compound, space group, system, functional, remark, result, experiment
cubic HfMnIrRh, "F-43m, no. 216", -, r²SCAN, -, lattice constant a 6.320 Å; density 13.91 g/cm³; mean distance to the nearest neighbour 2.737 Å, -
rhombohedral CaCuF6, "R-3, no. 148", -, r²SCAN, doubtful: two programs disagree under PBEsol, lattice constant a 5.017 Å, -
CsCl-type ScCu, -, -, PBEsol, -, lattice constant a 3.213 Å; density 5.431 g/cm³; mean distance to the nearest neighbour 2.783 Å; mean distance from Cu to its 8 nearest neighbours 2.783 Å, "a = 3.256 Å (CsCl type, 298 K)"
Ba2LaRuO6, P-1, -, HSE06, not the ground state, lattice constant a 6.003 Å; lattice constant b 6.008 Å; lattice constant c 6.039 Å; density 6.533 g/cm³; mean distance to the nearest neighbour 2.148 Å; shortest distance from O to its first shell of neighbours 1.948 Å, -
trigonal GaAl2PSb2, "P3m1, no. 156", (0001) plane strained biaxially by +2.4%, r²SCAN, -, lattice constant a 4.311 Å; lattice constant c 10.20 Å; density 4.029 g/cm³; mean distance to the nearest neighbour 2.543 Å; shortest distance from Al to its first shell of neighbours 2.361 Å; longest distance from Al to its first shell of neighbours 2.668 Å, -
trigonal TiZrTaSe6, "P3m1, no. 156", (0001) plane strained biaxially by +0.75%, r2SCAN+rVV10, -, lattice constant a 3.636 Å; lattice constant c 18.41 Å; density 6.251 g/cm³; mean distance to the nearest neighbour 2.618 Å; shortest distance from Se to its first shell of neighbours 2.569 Å; longest distance from Se to its first shell of neighbours 2.664 Å, -
trigonal cadmium bromide (CdBr2), "P3m1, no. 156", -, r2SCAN+rVV10, -, lattice constant a 3.980 Å; lattice constant c 18.85 Å; density 5.244 g/cm³; mean distance to the nearest neighbour 2.781 Å, CdBr2 (hexagonal): density = 5.192 g/cm³
tetragonal strontium carbide, "I4/mmm, no. 139", (001) plane strained biaxially by -4.5%, HSE06, -, lattice constant a 3.926 Å; lattice constant c 6.853 Å; density 3.510 g/cm³; mean distance to the nearest neighbour 1.767 Å; shortest distance from C to its first shell of neighbours 1.250 Å; longest distance from C to its first shell of neighbours 1.250 Å, "unstrained SrC2 (CaC2 type, I4/mmm): a = 4.12, c = 6.72 Å; unstrained SrC2 (tetragonal, I4/mmm): density = 3.2 g/cm³"
orthorhombic VMnAl2, "Imm2, no. 44", -, HSE06, -, lattice constant a 4.130 Å; lattice constant b 4.137 Å; lattice constant c 5.845 Å; density 5.316 g/cm³; mean distance to the nearest neighbour 2.528 Å; mean distance from V to its 8 nearest neighbours 2.531 Å, -
InAlN2, P3m1, -1.6% uniaxial strain along [1-100], r²SCAN, -, lattice constant a 3.274 Å; lattice constant c 5.472 Å; density 5.492 g/cm³; mean distance to the nearest neighbour 1.944 Å; shortest distance from Al to its first shell of neighbours 1.857 Å; longest distance from Al to its first shell of neighbours 1.985 Å, -
tetragonal Ga4NAs2Sb, "I-4, no. 82", -, r²SCAN, -, lattice constant a 5.514 Å; lattice constant c 10.84 Å; density 5.690 g/cm³; mean distance to the nearest neighbour 2.203 Å, -
cubic TaMnIrAl, "F-43m, no. 216", uniaxial strain ε = +1.5% along [111], HSE06, -, lattice constant a 6.089 Å; density 13.39 g/cm³; mean distance to the nearest neighbour 2.624 Å; shortest distance from Ir to its first shell of neighbours 2.625 Å; longest distance from Ir to its first shell of neighbours 2.669 Å; mean transverse strain -0.336 %, -